Computed values

MoSiC2 (P3m1, No. 156) by PBE → density of states within about 0.4 eV of the Fermi level 0.400 states/eV per atom
TaMoS2Se2 (P3m1), neutral Ta vacancy, 24-atom cell by PBE+D3(BJ) (remark: doubtful: the average over energy may be far from the value at the Fermi level itself, and can even change the other way) → density of states within about 0.4 eV of the Fermi level 0.256 states/eV per atom
SnGe2 (P3m1, No. 156), neutral point defect F_i, calculated in a cell of 24 atoms by TPSS → density of states within about 0.4 eV of the Fermi level 0.133 states/eV per atom
delta3-molybdenum mononitride by optB86b-vdW → density of states within about 0.4 eV of the Fermi level 0.391 states/eV per atom
hexagonal tungsten mononitride (P-6m2, No. 187) by optB88-vdW → density of states within about 0.4 eV of the Fermi level 0.535 states/eV per atom
A15 Nb3Ge (Pm-3n) by PBE (remark: doubtful: the average over energy may be far from the value at the Fermi level itself, and can even change the other way) → density of states within about 0.4 eV of the Fermi level 1.045 states/eV per atom
Hf2CN (P4/mmm, No. 123), neutral point defect N_C, calculated in a cell of 32 atoms by r2SCAN → density of states within about 0.4 eV of the Fermi level 0.223 states/eV per atom
L10 CuNi (P4/mmm) by PBE (remark: doubtful) → density of states within about 0.4 eV of the Fermi level 1.170 states/eV per atom, Drude plasma energy (mean over directions) 5.654 eV, Drude plasma energy (in the basal plane) 5.912 eV, Drude plasma energy (along c) 5.098 eV, resistivity times mean free path, ρλ (mean over directions) 6.802 10⁻¹⁶ Ω m², resistivity times mean free path, ρλ (in the basal plane) 6.016 10⁻¹⁶ Ω m²
MgY2Ge2 (P4/mbm) by PBEsol → density of states within about 0.4 eV of the Fermi level 0.323 states/eV per atom
alpha-iron, point defect Ni_Fe, substitution level 1/32 by PBEsol → density of states within about 0.4 eV of the Fermi level 0.970 states/eV per atom, spin polarisation near the Fermi level 22.59 %, largest spin moment on one atom 2.201 μB
Ti2CSn MAX phase, point defect Ta_Ti, 6.25% Ta substitution by AM05 → density of states within about 0.4 eV of the Fermi level 0.500 states/eV per atom
NbTiSiGe (Cm, No. 8), neutral point defect H_i, calculated in a cell of 32 atoms by r2SCAN → density of states within about 0.4 eV of the Fermi level 0.443 states/eV per atom
AlInAsSb (R3m, No. 160), point defect Se_As, substitution level 1/7 by PBE+D3 (remark: doubtful) → density of states within about 0.4 eV of the Fermi level 0.137 states/eV per atom
PdCuNiCo (Pmm2, No. 25) by PBEsol → density of states within about 0.4 eV of the Fermi level 1.085 states/eV per atom, spin polarisation near the Fermi level -57.84 %, largest spin moment on one atom 1.878 μB
Sn5Na (P-42_1m, No. 113), point defect Sb_Sn (9-fold site), substitution level 1/20 by AM05 → density of states within about 0.4 eV of the Fermi level 0.255 states/eV per atom
Hf2TiCN2 (P3m1), Cl substituting for C, 1 in 4 by PBEsol → density of states within about 0.4 eV of the Fermi level 0.329 states/eV per atom
CV2 (P-3m1), under +2.25% of biaxial strain in the (0001) plane by PBEsol → density of states within about 0.4 eV of the Fermi level 0.675 states/eV per atom
Al2Ta3Ti3C4 (P-3m1, No. 164) by PBEsol → density of states within about 0.4 eV of the Fermi level 0.308 states/eV per atom
Si2CGe (Pmn2_1, No. 31) by LDA → density of states within about 0.4 eV of the Fermi level 0.130 states/eV per atom
C49 HfSi2 (Cmcm) by PBEsol → density of states within about 0.4 eV of the Fermi level 0.276 states/eV per atom
osmium (Os) (P6_3/mmc, No. 194), neutral point defect H_i, calculated in a cell of 36 atoms by r2SCAN → density of states within about 0.4 eV of the Fermi level 0.542 states/eV per atom
MnP-type palladium monogermanide (Pnma, No. 62) by PBEsol → density of states within about 0.4 eV of the Fermi level 0.279 states/eV per atom
simple cubic germanium, point defect Si_Ge, substitution level 1/32 by LAK → density of states within about 0.4 eV of the Fermi level 0.428 states/eV per atom
Si2GeSn (R3m, No. 160), point defect Sb_Ge, -2.4% equibiaxial strain parallel to (0001), Sb doping level 25% by PBEsol → density of states within about 0.4 eV of the Fermi level 0.189 states/eV per atom